Simulation summary

Task: estimate the rev-vdW-DF2 result for the reaction Rh(EtCp)(cod)* + O* → Rh(cyclo[C(CHCH3)CHCHCHCH])(cod)* + OH* on Rh(100) (cod: 1,5-cyclooctadiene).
Answer: stretched C-H bond length in the TS geometry (bond breaking) 1.44 Å, H–O distance in the transition state, forming bond 1.40 Å, ν‡ (magnitude of the imaginary frequency, fixed slab) 1417 cm^-1, net adsorbate charge at the transition state from Bader analysis -0.53 e and ZPE(TS) − ZPE(reactant state) -0.11 eV